Simulation summary

According to r²SCAN+rVV10, a slab model of the orthorhombic Pca21 ZrO2 (010) surface (free-standing, 8 cation layers) (polar axis [001], H2O-covered surfaces (2 H2O/27 Å² each)) (remark: not checked against measurements) has a surface stress f_xx (x along the 5.08 Å cell edge, tensile > 0) of -0.80 N/m, a surface stress ⊥ 5.08 Å cell edge (+ tensile, − compressive) of -1.33 N/m and a magnitude of the surface shear stress along the 5.08 Å cell edge of 0.00 N/m.